According to optB88-vdW, a PtSeTe(11-20) slab in P3m1, trigonal (7.8 Å thick layer) has an electronic DOS in a window of about ±0.2 eV centered on the Fermi energy of 0.713 states/eV per atom.
At the PBEsol level, the (110) surface of TiSiGe in F222 (8.4 Å film) shows an electronic DOS in a window of about ±0.2 eV centered on the Fermi energy of 0.568 states/eV per atom.
At the LDA level, a B1 ZrN(001) slab (11.5 Å thick layer) shows an electronic DOS in a window of about ±0.2 eV centered on the Fermi energy of 0.340 states/eV per atom.
According to PBE, FePtSi4 in R-3m, rhombohedral has an electronic DOS in a window of about ±0.2 eV centered on the Fermi energy of 0.439 states/eV per atom.
According to r2SCAN, the (11-20) surface of AlTaCSi in R3m (6.1 Å film) has an electronic DOS in a window of about ±0.2 eV centered on the Fermi energy of 0.404 states/eV per atom.
At the r2SCAN level, a TiTaGe2(010) slab in Amm2, orthorhombic (6.0 Å thick layer) shows an electronic DOS in a window of about ±0.2 eV centered on the Fermi energy of 0.810 states/eV per atom.
According to PBEsol, a LuSc2N3(10-10) slab in P-3m1, trigonal (8.4 Å thick layer) has an electronic DOS in a window of about ±0.2 eV centered on the Fermi energy of 0.292 states/eV per atom.
At the PBE level, ScVSi4 in F222, orthorhombic shows an electronic DOS in a window of about ±0.2 eV centered on the Fermi energy of 0.436 states/eV per atom.